First-principles data

the (10-10) wurtzite aluminium arsenide surface (slab thickness = 17.4 Å) was studied in LDA (remark: doubtful: it includes the strain energy of another functional's geometry), where its surface formation energy equals 0.8 J/m2.
Within LDA, the (010) surface plane of aluminum gallium arsenide (AlGa$_{3}$As$_{4}$) (Cm) (slab thickness = 7.9 Å) is found to have a surface formation energy of 0.7 J/m2.
The (0001) surface of WSn2 (P6222) (5.0 Å film) was studied in PBEsol, where its surface formation energy equals 1.2 J/m2.
the (11-20) ferroelectric LN surface (slab thickness = 7.7 Å) was studied in PBE (remark: doubtful: it includes the strain energy of another functional's geometry), where its surface formation energy equals 1.0 J/m2.
The (110) surface plane of cobalt nickel silicide (Co$_{2}$NiSi$_{6}$) (Immm) (slab thickness = 9.2 Å) was studied in SevenNet-l3i5 (machine-learned potential), where its surface formation energy equals 1.3 J/m2.
Within SCAN, the (001) rocksalt tin(II) selenide surface (Fm-3m) (slab thickness = 15.0 Å) is found to have a surface formation energy of 0.2 J/m2.
Within r²SCAN, the (110) L10 CoNi surface (P4/mmm) (slab thickness = 6.9 Å) (remark: doubtful: it includes the strain energy of another functional's geometry) is found to have a surface formation energy of 2.5 J/m2.
Within PBEsol, the (010) intermetallic TaW$_{2}$Mo$_{3}$ surface (Cmm2) (slab thickness = 9.0 Å) is found to have a surface formation energy of 3.2 J/m2.
Within PBEsol, the (10-10) intermetallic Au$_{5}$CuSn$_{6}$ surface (P-3m1) (slab thickness = 3.7 Å) is found to have a surface formation energy of 0.6 J/m2.
The (101) surface of PdPb2 (I4/mcm) (9.1 Å film) was studied in PBE, where its surface formation energy equals 0.5 J/m2.
the (100) β-elemental tin surface (slab thickness = 11.9 Å) was studied in LDA (remark: doubtful: it includes the strain energy of another functional's geometry), where its surface formation energy equals 0.6 J/m2. As measured, Sn (I41/amd) has a mean surface energy of 0.685 J/m² (in Sn vapour, wire stretching).
Within PBE, the (11-20) surface plane of hafnium molybdenum nitride (HfMoN$_{2}$) (P-6m2) (slab thickness = 4.5 Å) (remark: doubtful: it includes the strain energy of another functional's geometry) is found to have a surface formation energy of 1.6 J/m2.